compound; space group; functional; formation energy from the elements [eV/atom]
In6As5Sb; Cm; GGA-PBEsol; -0.18
Al₂NP; R3m; PET-OMat-S (machine-learned potential); -0.70